First-principles data

Task: estimate the r2SCAN+rVV10 result for BaSr5Te6 (C2/m) (at 300 K).
Answer: cubic forces at classical thermal displacements percent of harmonic 20 and four phonon percent of heat carrying phonons scattering 13

Task: estimate the r2SCAN meta-GGA result for Nb5B6 (Cmmm, orthorhombic) (at 300 kelvin).
Answer: cubic forces at classical thermal displacements percent of harmonic 11, four phonon percent of heat carrying phonons scattering 3 and tunnelling percent of conductivity 0.00

Q: What does r2SCAN+rVV10 give for tetragonal BiOCl (P4/nmm) (at 300 K)?
A: The cubic forces at classical thermal displacements percent of harmonic is 14, the four phonon percent of heat carrying phonons scattering is 9 and the tunnelling percent of conductivity is 4.

Task: estimate the r2SCAN meta-GGA result for cubic perovskite RuBaO3 (Pm-3m, cubic) (at 600 kelvin).
Answer: cubic forces at classical thermal displacements percent of harmonic 28, four phonon percent of heat carrying phonons scattering 16 and tunnelling percent of conductivity 10

Q: What does r2SCAN+rVV10 give for MnPSe3 (R-3, rhombohedral) (at 300 kelvin)?
A: The cubic forces at classical thermal displacements percent of harmonic is 17, the four phonon percent of heat carrying phonons scattering is 8 and the tunnelling percent of conductivity is 4.

Q: What does r2SCAN meta-GGA give for MgTeO4 (P2/c) (at 600 K)?
A: The cubic forces at classical thermal displacements percent of harmonic is 19, the four phonon percent of heat carrying phonons scattering is 6 and the tunnelling percent of conductivity is 8.

Q: What does r2SCAN meta-GGA give for Cu7Mn (Fm-3m, cubic) (at 600 kelvin)?
A: The cubic forces at classical thermal displacements percent of harmonic is 27 and the four phonon percent of heat carrying phonons scattering is 23.

Task: estimate the r2SCAN+rVV10 result for MnCa5Se6 (C2/m, monoclinic) (at 300 kelvin).
Answer: cubic forces at classical thermal displacements percent of harmonic 19 and four phonon percent of heat carrying phonons scattering 22